{"compound": "V2TaTiO6", "space_group": "#146", "system": "neutral Ti-on-vanadium antisite defect (Ti_V) (site 2 of 2), 40-atom cell, μi = μi(pure element)", "method": "r²SCAN", "remark": "doubtful", "defect formation energy [eV]": -1.06}
{"compound": "AlZnFe2", "space_group": "#123", "system": "neutral Zn-on-Fe antisite defect (Zn_Fe), 32-atom cell, μi = μi(pure element)", "method": "HSE06", "remark": "doubtful: it includes the strain energy of another functional's geometry", "defect formation energy [eV]": 0.29}
{"compound": "Zn4Cd3S7", "space_group": "#8", "system": "neutral Zn vacancy (V_Zn) (site 4 of 4), 28-atom cell, μi = μi(pure element)", "method": "PBEsol", "defect formation energy [eV]": 4.10}
{"compound": "Ru2BiO6", "space_group": "P-31m", "system": "neutral O vacancy, 27-atom cell, from the pure elements", "method": "optPBE-vdW", "remark": "doubtful: it includes the strain energy of another functional's geometry", "defect formation energy [eV]": 2.94}
{"compound": "Ni2Y5Te", "space_group": "#69", "system": "neutral O at an interstitial site (O_i), 32-atom cell, μi = μi(pure element)", "method": "PBEsol", "remark": "doubtful: it relaxed to a cell whose proportions differ from the given one's by over 8%", "defect formation energy [eV]": -5.04}
{"compound": "AlZn2Ba", "space_group": "#166", "system": "neutral Al vacancy (V_Al), 32-atom cell, μi = μi(pure element)", "method": "HSE06", "remark": "doubtful: it includes the strain energy of another functional's geometry", "defect formation energy [eV]": 0.96}
{"compound": "Zn3Cd2MgS6", "space_group": "#156", "system": "neutral Cd vacancy (V_Cd) (site 1 of 2), 48-atom cell, μi = μi(pure element)", "method": "PET-OMat-S (machine-learned potential)", "defect formation energy [eV]": 3.19}
{"compound": "In5Hf4Sc", "space_group": "#123", "system": "neutral Sc vacancy (V_Sc), 40-atom cell, μi = μi(pure element)", "method": "PET-OMat-S (machine-learned potential)", "defect formation energy [eV]": 1.32}
{"compound": "Ni4IrLa2Sb3", "space_group": "#115", "system": "neutral Ni vacancy (V_Ni) (site 1 of 3), 30-atom cell, μi = μi(pure element)", "method": "PET-OMat-S (machine-learned potential)", "defect formation energy [eV]": 0.45}
{"compound": "Sn2InNi3", "space_group": "#191", "system": "neutral In vacancy (V_In), 36-atom cell, μi = μi(pure element)", "method": "BEEF-vdW", "defect formation energy [eV]": 2.07}
{"compound": "Y2Sn3Sb", "space_group": "I41/amd", "system": "neutral Ne interstitial, 24-atom cell, from the pure elements", "method": "vdW-DF3-opt1", "remark": "doubtful: it includes the strain energy of another functional's geometry", "defect formation energy [eV]": 2.61}
{"compound": "Al3GaIn3P7", "space_group": "#44", "system": "neutral In-on-Al antisite defect (In_Al) (site 1 of 3), 28-atom cell, μi = μi(pure element)", "method": "r²SCAN", "defect formation energy [eV]": 0.74}
{"compound": "Ti6InBi", "space_group": "Amm2", "system": "neutral Ti vacancy (site 2 of 4), 32-atom cell, from the pure elements", "method": "HSE06", "remark": "doubtful: it includes the strain energy of another functional's geometry", "defect formation energy [eV]": 1.34}
{"compound": "Nb5HfC4", "space_group": "#2", "system": "neutral Hf interstitial (Hf_i), 30-atom cell, μi = μi(pure element)", "method": "HSE06", "remark": "doubtful: it includes the strain energy of another functional's geometry", "defect formation energy [eV]": 4.88}
{"compound": "PtHf2Se4Te2", "system": "neutral Te vacancy (V_Te) (next to 3 Hf) in a sheet, 27-atom cell, μi = μi(pure element)", "method": "r²SCAN+rVV10+SOC", "remark": "doubtful: it includes the strain energy of another functional's geometry", "defect formation energy [eV]": 2.13}
{"compound": "Sc5Si2Te", "space_group": "Fmmm", "system": "neutral Te-on-Sc antisite (9-fold site), 32-atom cell, from the pure elements", "method": "PET-MAD-S 1.6 (machine-learned potential)", "defect formation energy [eV]": 0.86}
{"compound": "Mg2Ti3AlS8", "space_group": "R-3m", "system": "neutral Ti vacancy, 28-atom cell, from the pure elements", "method": "r²SCAN+D3(BJ)", "remark": "doubtful: it includes the strain energy of another functional's geometry", "defect formation energy [eV]": 4.35}
{"compound": "Nb2Ta4HfC7", "space_group": "#12", "system": "neutral C vacancy (V_C) (next to 2 Hf, 1 Nb and 3 Ta), 28-atom cell, μi = μi(pure element)", "method": "r²SCAN+D3(BJ)-ATM", "defect formation energy [eV]": 1.10}
{"compound": "W3MoS7Se", "space_group": "Pm", "system": "neutral W interstitial, 24-atom cell, from the pure elements", "method": "rVV10", "remark": "doubtful: the cells may differ in a second way, such as a distortion that only some of them made, so their differences needn't come from the stated change", "defect formation energy [eV]": 4.01}
{"compound": "K3AuSn4", "space_group": "Pmmn", "system": "neutral He interstitial, 32-atom cell, from the pure elements", "method": "PBEsol", "defect formation energy [eV]": 0.23}
{"compound": "Zn6CuRh", "space_group": "#25", "system": "neutral Rh vacancy (V_Rh), 32-atom cell, μi = μi(pure element)", "method": "r²SCAN+SOC", "remark": "doubtful: it includes the strain energy of another functional's geometry", "defect formation energy [eV]": 1.71}
{"compound": "Cu6AgPt", "space_group": "#123", "system": "neutral Cu vacancy (V_Cu) (next to 4 Ag and 8 Cu), 32-atom cell, μi = μi(pure element)", "method": "r²SCAN+SOC", "defect formation energy [eV]": 0.79}
{"compound": "Mo2W3Ta3", "space_group": "#38", "system": "neutral Mo vacancy (V_Mo) (next to 2 Mo, 4 Ta and 2 W), 32-atom cell, μi = μi(pure element)", "method": "PET-MAD-S 1.6 (machine-learned potential)", "defect formation energy [eV]": 3.47}
{"compound": "RuPt4Pd3", "space_group": "I4/mmm", "system": "neutral Pd vacancy (next to 8 Pt and 4 Ru), 32-atom cell, from the pure elements", "method": "r²SCAN+SOC", "remark": "doubtful: it includes the strain energy of another functional's geometry", "defect formation energy [eV]": 0.93}
{"compound": "Sr3Zn3Al", "space_group": "P-1", "system": "neutral Zn-on-Sr antisite (7-fold site), 28-atom cell, from the pure elements", "method": "PET-OMat-S (machine-learned potential)", "defect formation energy [eV]": 0.76}
{"compound": "AlB2PAs2", "space_group": "#44", "system": "neutral B-on-As antisite defect (B_As), 30-atom cell, μi = μi(pure element)", "method": "PET-OMat-S+D3(BJ) (machine-learned potential)", "defect formation energy [eV]": 1.99}
{"compound": "InCu2Se2S", "space_group": "#9", "system": "neutral S-on-Se antisite defect (S_Se) (next to 2 Cu and 2 In), 36-atom cell, μi = μi(pure element)", "method": "PBEsol", "defect formation energy [eV]": -0.19}
{"compound": "In2BiSbTe6", "system": "neutral In-on-Te antisite defect (In_Te) (site 4 of 6) in a sheet, 20-atom cell, μi = μi(pure element)", "method": "r²SCAN+rVV10", "defect formation energy [eV]": 1.67}
{"compound": "InGa6As7", "space_group": "I-4m2", "system": "neutral In-on-Ga antisite (site 3 of 3), 28-atom cell, from the pure elements", "method": "r²SCAN", "defect formation energy [eV]": 0.29}
{"compound": "D022 niobium trialuminide", "system": "neutral Nb-on-Al antisite defect (Nb_Al) (site 2 of 2), 36-atom supercell, Nb-rich conditions", "method": "r²SCAN", "defect formation energy [eV]": 1.47}
{"compound": "Mo3WS2Se6", "space_group": "#6", "system": "neutral Mo vacancy (V_Mo) (site 3 of 3), 24-atom cell, μi = μi(pure element)", "method": "r²SCAN+rVV10", "remark": "doubtful: the cell, or its vacuum, may be too small for this result", "defect formation energy [eV]": 5.66}
{"compound": "InNi4Ca2Sb3", "space_group": "#115", "system": "neutral Ni vacancy (V_Ni) (site 1 of 3), 30-atom cell, μi = μi(pure element)", "method": "MACE-MPA-0 (machine-learned potential)", "defect formation energy [eV]": 0.39}